{"formula": "CN adsorbed on the (100) facet of RuAl with Al as the terminating layer", "xc": "rev-vdW-DF2", "remark": "this method missed its lab check", "ΔE_form with CH₄, NH₃ and H₂ gases as the energy reference [eV]": 2.04}
{"formula": "Cl on O's site in amorphous In-Zn oxide (In:Zn = 1:5)", "case": "at an O site originally bonded to Zn at 1.94 Å, Zn at 1.94 Å, Zn at 2.03 Å, Zn at 2.14 Å, Fermi level at the conduction band minimum, against ½Cl2 and ½O2", "xc": "HISS", "remark": "a learned potential made the glass; not checked against measurements; one site in one model", "defect formation energy E^f[X^q] for q = +1 [eV]": 1.01}
{"formula": "MoBr2 adsorbed on Si-terminated Mo5Si3(110)", "xc": "r2SCAN+rVV10//rev-vdW-DF2", "remark": "the same calculation in rev-vdW-DF2 missed its lab check", "reaction energy of formation from solid molybdenum, gaseous HBr and gaseous H₂ [eV]": -3.24}
{"formula": "atomic H adsorbate on the NbSi₂(101̄2) surface with Si termination", "xc": "RPBE//rev-vdW-DF2", "remark": "the same calculation in rev-vdW-DF2 missed its lab check", "formation energy referenced to gas-phase H₂ [eV]": -0.32}
{"formula": "self-trapped-hole peroxide state (q = +2) in a-In-Ga-Zn-O with In:Ga:Zn = 5:1:6", "case": "on atoms within a few Å of an O site at the top of the valence band, originally bonded to Ga at 1.88 Å, Zn at 2.00 Å, In at 2.15 Å, Zn at 2.17 Å, Fermi level at the conduction band minimum, against the perfect film", "xc": "HSE06", "remark": "a learned potential made the glass; not checked against measurements, and a related check on crystals missed; one site in one model; includes a lasting rearrangement of the glass", "defect formation energy E^f[X^q] for q = +2 [eV]": 2.62}
{"formula": "interstitial H atom in the vicinity of the a-HfO₂/a-InGaZnO₄ interface", "case": "5.4 Å into the amorphous InGaZnO4 from interface 2, bonded to 1 O at charge +1, bonded to 1 O at charge -1, Fermi level at the VBM of amorphous InGaZnO4, against H2 molecules", "xc": "HSE06", "remark": "one site in one model; the H stays a proton, with its electrons on the stack's own atoms; not checked against measurements", "E^f (q = 0) [eV]": 0.57, "E^f (q = -1) [eV]": 2.92}
{"formula": "cyclo[C(CH₂CH₃)(SiH₂)CHCHCHCH]* on Ni-terminated δ-Ni₂Si(100) (b < a < c setting)", "xc": "rev-vdW-DF2", "remark": "this method missed its lab check", "ΔE_form with CH₄, SiH₄ and H₂ gases as the energy reference [eV]": 4.22}
{"formula": "MoN(CO) on the (110) surface of molybdenum", "xc": "RPBE//rev-vdW-DF2", "remark": "the same calculation in rev-vdW-DF2 missed its lab check", "ΔE_form, energy zero set by solid Mo and CH₄, H₂O, NH₃ and H₂ gases [eV]": 1.08}
{"formula": "CH₂NCH/θ-CuAl₂(001) (Al-terminated)", "xc": "RPBE//rev-vdW-DF2", "remark": "the same calculation in rev-vdW-DF2 missed its lab check", "ΔE_form with CH₄, NH₃ and H₂ gases as the energy reference [eV]": 2.86}
{"formula": "interstitial O in amorphous In-Ga-Zn oxide (In:Ga:Zn = 10:1:1)", "case": "at a site where it rests at charge 0 as a peroxide ion, with O bonded to In at 2.12 Å, Ga at 2.15 Å, and O bonded to In at 2.17 Å, In at 2.18 Å, Fermi level at the conduction band minimum, against ½O2", "xc": "r2SCAN", "remark": "a learned potential made the glass; not checked against measurements, and a related check on crystals missed; a single hole may be bound too weakly; one site in one model; a lower form of another sort isn't counted", "defect formation energy E^f[X^q] for q = -1 [eV]": 0.34}
{"formula": "a Si vacancy near the interface of Si3N4 on Si(001)", "case": "9.3 Å into the Si from interface 2, at a site bonded to 4 Si, Fermi level at the VBM of Si, against Si", "xc": "HISS", "remark": "one site in one model; not checked against measurements", "E^f (q = -2) [eV]": 6.91}
{"formula": "Cl-doped amorphous In-Ga-O (one Cl_O, In:Ga = 1:2)", "case": "at an O site originally bonded to Ga at 1.79 Å, Ga at 1.83 Å, Fermi level at the conduction band minimum, against ½Cl2 and ½O2", "xc": "HSE06 (relaxed in HSE06)", "remark": "a learned potential made the glass; not checked against measurements; one site in one model", "defect formation energy E^f[X^q] for q = +1 [eV]": 2.75, "defect formation energy E^f[X^q] for q = -1 [eV]": 2.98}
{"formula": "Mo(PF₃)₃ adsorbed on the (110) facet of Mo₃Si with Si as the terminating layer", "xc": "optB88-vdW//rev-vdW-DF2", "remark": "the same calculation in rev-vdW-DF2 missed its lab check", "reaction energy to form it from solid molybdenum and gaseous HF, PH₃ and H₂ [eV]": -7.94}
{"formula": "incorporated water (one molecule, as H2O or two hydroxyls) in amorphous In-Ga-Zn-O with [In]:[Ga]:[Zn] = 2:3:1", "case": "mean over sites beside voids, Fermi level at the conduction band minimum, against water vapour", "xc": "DD-PBE0", "remark": "a learned potential made the glass; not checked against measurements, and a related check on crystals missed; without dispersion", "formation energy (charge 0, as two hydroxyls) [eV]": -0.83, "formation energy (charge 0, as a whole molecule) [eV]": -0.23}
{"formula": "cyclo-C(CH₃)CH₂CH₂CHCH adsorbed on Rh(211)", "xc": "r2SCAN+rVV10//rev-vdW-DF2", "remark": "the same calculation in rev-vdW-DF2 missed its lab check; the slab's lower magnetic state isn't used", "E_f (vs. CH₄(g), H₂(g)) [eV]": 3.91}
{"formula": "oxygen interstitial (O_i) in a-In-Ga-Zn-O with In:Ga:Zn = 2:1:2", "case": "at a site where it rests at charge 0 as a peroxide ion, with O bonded to Ga at 1.98 Å, In at 2.24 Å, and O bonded to Zn at 1.95 Å, Zn at 1.99 Å, Fermi level at the conduction band minimum, against ½O2", "xc": "HSE06", "remark": "a learned potential made the glass; not checked against measurements, and a related check on crystals missed; one site in one model", "defect formation energy E^f[X^q] for q = 0 [eV]": 0.84, "defect formation energy E^f[X^q] for q = -2 [eV]": -0.84}